First-principles data

compound	symmetry	system	theory	remark	result
AlSb	F-43m, No. 216	Al PKA, bonded to 4 Sb, 144-atom cell at 0 K, kicked along [-1 -0.72 0.65], 11° from pointing at a bonded neighbour, on a line that passes 0.5 Å from the Sb atom 2.6 Å ahead, one trajectory after a recoil of 18.8 eV	r²SCAN molecular dynamics	-	potential energy relative to the perfect crystal at 37.23 fs 8.62 eV; potential energy relative to the perfect crystal at 53.48 fs 4.84 eV; potential energy relative to the perfect crystal at 80.61 fs 7.84 eV; potential energy relative to the perfect crystal at 119.95 fs 11.02 eV; potential energy relative to the perfect crystal at 182.78 fs 13.70 eV; potential energy relative to the perfect crystal at 273.4 fs 13.75 eV
InGaAs2	-	recoiling As atom, CuAu-ordered zinc blende structure, bonded to 2 Ga and 2 In, 144-atom cell at 0 K, kicked along [1 -0.47 -0.69], 56° from pointing at a bonded neighbour, on a line that passes 1.2 Å from the In atom 4.8 Å ahead, one trajectory after a recoil of 13.1 eV	r²SCAN molecular dynamics	-	potential energy relative to the perfect crystal at 6.9 fs 0.61 eV; potential energy relative to the perfect crystal at 8.88 fs 0.92 eV; potential energy relative to the perfect crystal at 12.93 fs 1.62 eV; potential energy relative to the perfect crystal at 19.25 fs 2.55 eV; potential energy relative to the perfect crystal at 28.09 fs 3.23 eV; potential energy relative to the perfect crystal at 39.73 fs 4.38 eV
AlF3	-	F PKA, α-AlF3 structure, bonded to 2 Al, 176-atom cell at 0 K, kicked about 3° off the line of one of its bonds, towards that neighbour, 3° from pointing at a bonded neighbour, 124° from the c axis, on a line that passes 0.1 Å from the Al atom 1.8 Å ahead, one trajectory after a recoil of 56.3 eV	r²SCAN molecular dynamics	the pseudopotentials are a few % off in the closest collision	potential energy relative to the perfect crystal at 342.76 fs 15.40 eV
GaP	F-43m, No. 216	P PKA, bonded to 4 Ga, 144-atom cell at 0 K, kicked about 3° off [-1-1-1], 3° from pointing at a bonded neighbour, on a line that passes 0.1 Å from the Ga atom 2.4 Å ahead, one trajectory after a recoil of 14.3 eV	r²SCAN molecular dynamics	the pseudopotentials are a few % off in the closest collision	potential energy relative to the perfect crystal at 433.7 fs 9.78 eV; potential energy relative to the perfect crystal at 651.13 fs 9.29 eV
GaInO4Zn	-	O PKA, layered, Ga/Zn-ordered structure, axes b < a < c, bonded to 3 In and 1 Zn, 182-atom cell at 0 K, kicked along [0.04 1 0.49], 31° from pointing at a bonded neighbour, on a line that passes 1.1 Å from the O atom 2.6 Å ahead, one trajectory after a recoil of 20.6 eV	DFT (r2SCAN)	not checked against measurements; may be off, as a trajectory didn't conserve energy well	trajectory's peak potential energy above that of the defect-free crystal 15.61 eV